Calculated properties

G0W0@ωB97X-D3(BJ)//ωB97X-D3(BJ) predicts that gaseous Pd(acac)2 (name: bis(acetylacetonato)palladium) (remark: not checked against measurements) has a binding energy of occupied level 25 counted down from the HOMO, degenerate levels counted once of 17.1 eV, a binding energy of occupied level 26 counted down from the HOMO, degenerate levels counted once of 18.1 eV, a binding energy of occupied level 27 counted down from the HOMO, degenerate levels counted once of 19.2 eV, a binding energy of occupied level 28 counted down from the HOMO, degenerate levels counted once of 22.5 eV, a binding energy of occupied level 29 counted down from the HOMO, degenerate levels counted once of 23.9 eV and a binding energy of occupied level 30 counted down from the HOMO, degenerate levels counted once of 24.6 eV.